Computed values

We ran hybrid DFT (HSE06) on F occupying the oxygen site in underdense a-InGaZnO4 (ρ = 5.24 g cm⁻³) (at the oxygen site bound to gallium at 1.84 and 1.84 Å and to zinc at 2.04 Å before defect formation) (remark: a learned potential made the glass; not checked against measurements; one site in one model) and found that its reaction energy of filling the O vacancy (negative if favourable) (from ½F2, charge 0 when empty and +1 when filled, Fermi level at the conduction band minimum) is -3.72 eV and its reaction energy of filling the O vacancy (negative if favourable) (from ½F2, charge +2 when empty and +1 when filled, Fermi level at the conduction band minimum) is -4.68 eV.